Q: What does r²SCAN+rVV10 give for trigonal Hf1 Te6 V1 W1 in No. 156?
A: The V/N is 27.3 A^3/atom.

Task: estimate the DFT-PBEsol result for rhombohedral cesium chloride (CsCl$_3$) in R$\bar{3}$m (remark: doubtful).
Answer: lattice constant c 20.60 Å

Task: estimate the DFT-PBEsol result for cubic V$_3$Zn intermetallic in Pm$\bar{3}$m (AFM stacking of FM (111) layers).
Answer: density of states within about 0.4 eV of the Fermi energy 1.269 states/eV per atom, maximum local spin moment 0.000 μ_B and relative energy vs. FM start 0.99 meV per V atom

Task: estimate the MACE-MPA-0 (machine-learned potential) result for orthorhombic ZnZrO$_3$ (zinc zirconate) in Pnma (remark: without LO-TO splitting).
Answer: maximum zone-center phonon frequency (no LO-TO splitting) 692 cm-1

Q: What does MACE-MPA-0 (machine-learned potential) give for tetragonal zinc tin magnesium selenide (Zn$_2$SnMg$_2$Se$_5$) in I4mm?
A: The E$_{form}$ is -0.72 eV/atom.

Task: estimate the DFT (LDA) result for an isolated sheet of Pb2 S1 Se1 (remark: doubtful).
Answer: average electron effective mass 0.12 m0

Task: estimate the WC result for Pt3Ag5 in P4/mmm (remark: doubtful: it includes the strain energy of another functional's geometry).
Answer: ΔE relative to R$\bar{3}$m 24.25 meV per atom

Task: estimate the HSE06+D3 result for monoclinic C$_7$H$_5$P in Pc.
Answer: theoretical VBM–CBM gap 3.80 eV

Task: estimate the DFT-PBEsol result for trigonal Al5 In1 P3 Sb3 in P3m1 (-1.6% equibiaxial strain in (0001)).
Answer: V/N 24.8 A^3/atom

Task: estimate the r²SCAN+rVV10 result for trigonal PtNi$_3$Cu$_2$ intermetallic in P$\bar{3}$m1.
Answer: theoretical VBM–CBM gap 0.00 eV

Q: What does DFT-PBEsol give for B1 sodium fluoride (-1.6% equibiaxial strain in (001))?
A: The m$_h$* (harmonic average over directions) is 2.287 m0, the total energy per atom referenced to zero strain is 3.055 meV per atom and the average in-plane stress (tensile positive) is -2.112 GPa.

Task: estimate the DFT-HSE06 result for HgBr3 in C2.
Answer: theoretical direct band gap 3.159 eV and m$_h$* (harmonic average over directions) 1.789 m0